First-principles data

| Formula | Symmetry | Case | Functional | Remark | Result |
|---|---|---|---|---|---|
| ordered RbZnAs0.5P0.5 | P-6m2 | substitutional aluminum on the zinc site (Al_Zn), site 1f at 2/3 1/3 0.5 | hybrid DFT (HSE06) | - | (0/+) donor level above the valence band 1.03 eV; (0/+) donor level below the conduction band 0.15 eV |
| CaPt2ZnSi2 | P-3m1 | - | DFT (r2SCAN) | - | T_lum (film thickness 10 nm) 35 % |
| NiPtRhTi | Pmmm | - | r²SCAN+SOC | - | Ni orbital magnetic moment (spin quantization axis along c) 0.006 Bohr magnetons; Rh orbital magnetic moment (spin quantization axis along c) 0.019 Bohr magnetons; Pt orbital magnetic moment (spin quantization axis along c) 0.038 Bohr magnetons; orbital moment μL of Ti for b-axis magnetisation -0.008 Bohr magnetons |
| ordered CuIn0.5Ga0.5TeSe | C2 | - | r²SCAN+rVV10 | - | Cu RMS displacement per axis at 0 K 0.053 Å; In RMS displacement per axis at 0 K 0.042 Å; Ga RMS displacement per axis at 0 K 0.045 Å; Te RMS displacement per axis at 0 K 0.039 Å; Se RMS displacement per axis at 0 K 0.043 Å |
| MnPt3Rh | Cmcm | - | r²SCAN+SOC | - | orbital moment μL of Mn for b-axis magnetisation 0.035 Bohr magnetons; orbital moment μL of Rh for b-axis magnetisation 0.021 Bohr magnetons; Mn orbital magnetic moment (spin quantization axis along c) 0.034 Bohr magnetons; Rh orbital magnetic moment (spin quantization axis along c) 0.002 Bohr magnetons |
| Ba3O9W2 | R-3c | oxygen self-interstitial (O_i) | r²SCAN with HSE06 band edges | further charges may be stable | (2−/0) transition level above the valence band 3.02 eV; (2−/0) transition level below the conduction band 1.99 eV |
| P-6m2 InSe(0001) on P4/nmm PbBrF(001) | - | - | r²SCAN+rVV10 with HSE06 band edges | this method missed its lab check | conduction band discontinuity ΔEc (positive if higher in InSe) -0.17 eV |
| F-43m ZnTe(110) on Fd-3m Bi2Sn2O7(110) | - | - | r²SCAN+rVV10 with HSE06 band edges | this method missed its lab check | conduction band discontinuity ΔEc (positive if higher in ZnTe) 1.53 eV |
| trigonal BaSi2 | P-3m1 | p-type transport | HSE06+SOC | - | thermopower S with 1e+18 carriers/cm³ at 900 K -7 μV K⁻¹; thermopower S with 1e+19 carriers/cm³ at 900 K -7 μV K⁻¹; thermopower S with 1e+20 carriers/cm³ at 900 K -7 μV K⁻¹; thermopower S with 1e+21 carriers/cm³ at 900 K -2 μV K⁻¹ |
| LaMn3Ga4O12 | Im-3 | at 300 K | r²SCAN+U | - | 50% thermal conductivity accumulation frequency 67 cm^-1; 90% thermal conductivity accumulation frequency 179 cm^-1 |
| CdGa4Bi4S | R3m | - | r²SCAN+rVV10 | - | N(EF) with SOC 0.02 per eV per atom |
| BaNpO6Tm | P-31c | - | DFT (r2SCAN) | 4f levels left out | formation energy per atom including spin-orbit coupling -3.266 eV/atom |
| Ca3Ag2Au2 | Cmmm | - | DFT (r2SCAN) | - | Vzz(Au) 25.9 ×10²¹ V/m²; asymmetry parameter η of the Au EFG tensor 0.77; Au quadrupolar coupling constant CQ (absolute value) 342 MHz; highest Au NQR frequency 187 MHz |
| Fe2Pt2Rh7 | P-1 | - | DFT (r2SCAN) | - | Vzz(Pt) 1.54 ×10²¹ V/m²; asymmetry parameter η of the Pt EFG tensor 0.46 |
| LiCa2Rh3 | R-3m | - | DFT (r2SCAN) | - | T_lum (film thickness 10 nm) 20 % |
| Ag3F8P | C222 | - | r²SCAN+SOC | The holes are so heavy that they may hop rather than move in bands, which the calculation assumes | intrinsic Seebeck coefficient at 900 K -952 μV K⁻¹ |
| Hf2TiAgN | P4/mmm | - | DFT (r2SCAN) | - | paramagnetic Curie temperature θp 19 K |
| SiO2 gate dielectric on Si1−xGex (x = 0.5) (001) | - | - | r²SCAN with HSE06 band edges | the glass was annealed by switching bonds; this method missed its lab check | IPE barrier Φe 3.27 eV |
| NpRbS2 | R-3m | - | r²SCAN+rVV10 shifted to the HSE06 gap | - | optical absorption coefficient for vertical transitions at a wavelength of 589 nm 17 per μm |
| AuNTi2Zr | P4/mmm | - | DFT (r2SCAN) | - | critical temperature for antiferromagnetic order 139 K; paramagnetic Curie temperature θp 87 K; maximum magnon propagation speed 30 km/s |
| Heusler Fe2SiTi | - | n-type carriers | HSE06+SOC | - | thermopower S with 1e+18 carriers/cm³ at room temperature -528 μV K⁻¹; thermopower S with 1e+19 carriers/cm³ at room temperature -335 μV K⁻¹; thermopower S with 1e+20 carriers/cm³ at room temperature -179 μV K⁻¹; thermopower S with 1e+21 carriers/cm³ at room temperature -143 μV K⁻¹ |
| LaRu4Sb12 | Im-3 | - | revTPSS | - | atomic volume 23.5 Å3/atom |
| RhScSi2 | Pnma | p-type transport | HSE06+SOC | - | thermopower S with 1e+18 carriers/cm³ at 900 K 7 μV K⁻¹; thermopower S with 1e+19 carriers/cm³ at 900 K 7 μV K⁻¹ |
| AgAuSn | R-3m | - | DFT (r2SCAN) | - | Vzz(Au) -2.35 ×10²¹ V/m²; asymmetry parameter η of the Au EFG tensor 0.00; Au quadrupolar coupling constant CQ (absolute value) 31.1 MHz; highest Au NQR frequency 15.5 MHz |